{"formula": "Fe2IrPt2", "sg": "Immm", "xc": "r2SCAN", "d ln M/d ln V": 0.62, "incompressibility K [GPa]": 225}
{"formula": "CoFeHfSi2", "sg": "I-4m2, #119", "xc": "r2SCAN", "formation energy per atom [eV per atom]": -0.58}
{"formula": "HfPN3", "sg": "C2/c", "xc": "r2SCAN", "m* of holes at 17° from the c-axis [m0]": 0.74, "b-axis hole effective mass [m0]": 1.7, "mh at 17° to the (100) plane normal [m0]": 4.5}
{"formula": "Ru2MoSi", "sg": "P4/mmm", "xc": "r2SCAN", "mean Bader atomic volume of ruthenium [Å³]": 15.4, "mean Bader atomic volume of molybdenum [Å³]": 13.8, "mean Bader atomic volume of silicon [Å³]": 9.1}